Calculated properties

formula  system  functional  result
second intermediate in the aqueous cleavage of the Ge-Ge bond of Ge(GeH3)(OH)2-GeH3 (a cluster model of germanium) by HF2⁻  6 further explicit waters, etchant at 1 mol/L, associative path; at this point: with the bond broken and a new group on the center  ωB97M-V/SMD//B3LYP-D4  intrinsic atomic orbital charge on the central Ge 1.39 e; intrinsic atomic orbital charge on the leaving Ge -0.36 e; Ge-F Wiberg bond order (new bond) 0.61
second intermediate in the aqueous oxidation of the Ge-Si bond of Ge(OH)3-SiH3 (a cluster model of SiGe) by H2O2 with NH3  3 further explicit waters, etchant at 1 mol/L, its parts already together, multistep oxidation; at this point: with the bond broken and nothing in its place  ωB97M-V/SMD//B3LYP-D4  intrinsic atomic orbital charge on the central Ge 0.79 e; intrinsic atomic orbital charge on the leaving Si 1.02 e
third transition state in the aqueous cleavage of the Ge-Si bond of Ge(OH)2-Si on an edge of a ten-atom cage cut from silicon and capped with H, as on a (100) face, with Si elsewhere (a cluster model of SiGe) by F⁻  3 further explicit waters, etchant at 1 mol/L, associative path; at this point: H transfer  ωB97M-V/SMD//B3LYP-D4  intrinsic atomic orbital charge on the central Ge 1.36 e; intrinsic atomic orbital charge on the leaving Si -0.16 e